DFT results

[rev-vdW-DF2] YAl [Cmcm], (001) surface plane, 6.6-Å-thick slab: work function φ = 3.7 eV
[RS-DDH] K4PdP2S8 [P-1], O substituting for S (site 4 of 4), 1 in 16: calculated widest band gap in the vicinity of the Fermi level = 3.599 eV, calculated occupied-unoccupied gap = 3.599 eV
[LDA] β-nickel monoaluminide, Cu-on-Al substitution, substitution level 1/16: density of states within about 0.4 eV of the Fermi energy = 0.445 states/eV per atom
[LDA] sodium orthotitanate [P-1], neutral vacant O site (site 2 of 4), 36 atoms per supercell, pure elements as reference: ΔE_f = 6.1 eV